DFT results

## Cs2CaThO4 (P2/m)
HSE06 results
computed least direct gap: 3.69 eV

## Ge2SbTe2 (P1)
vdW-DF3-opt2 results
computed least direct gap: 0.34 eV

## Cs2PbSn (C2/c)
HSE06 results
computed least direct gap: 1.34 eV

## LiLaO2 (I41/amd)
HSE06 results
computed least direct gap: 4.37 eV

## tungsten trioxide (I23)
HSE06 results
computed least direct gap: 3.04 eV
expt.: WO3 (P21/c): smallest direct gap = 3.5 eV (direct optical gap, photoelectrochemical)

## ordered Rb0.5Na1.5O (P4/nmm)
HSE06 results
computed least direct gap: 3.34 eV

## CoFe4AlO8 (P-1)
r2SCAN+U results
computed least direct gap: 1.04 eV

## KBiTe2 (R-3m)
HSE06 results
computed least direct gap: 1.89 eV

## PbAuI3 (C2/m)
HSE06 results
computed least direct gap: 2.49 eV

## HgSiO3 (Pnma)
HSE06 results
computed least direct gap: 4.46 eV

## Cs2TiCl6 (Fm-3m)
HSEsol results
computed least direct gap: 3.66 eV
density: 3.25 g/cm³
energy above competing phases: -67 meV/atom
expt.: density = 3.28 g/cm³ (298 K)

## Ac2MoH6 (Fm-3m)
HSE06 results
computed least direct gap: 1.37 eV

## SrBe(OH)4 (P21)
HSE06 results
computed least direct gap: 6.68 eV

## lutetium oxide (Pnma)
HSE06 results
computed least direct gap: 4.37 eV
expt.: Lu2O3 (cubic, Ia-3): band gap = 5.8 eV

## LiBaYAs2 (I-4m2)
HSEsol results
computed least direct gap: 1.07 eV
density: 4.75 g/cm³
energy above competing phases: 160 meV/atom

## ScSeCl (Pmmn)
GGA-PBE results
computed least direct gap: 1.51 eV